[LAK on r2SCAN geometries] amorphous InGaZnO4 (cooled at 3 K/ps), O atom (bonded to 3 Ga; 2.98 Å from the defect) at interstitial H (charge -1; as H on metal; nearest metals Ga at 1.6 Å, Zn at 2.0 Å, Zn at 2.4 Å, Ga at 3.1 Å and Zn at 3.1 Å) (remark: such values missed their lab check; a learned potential made the glass; usually not the lowest form at this charge): ¹⁷O quadrupolar coupling constant C_Q = 5.12 MHz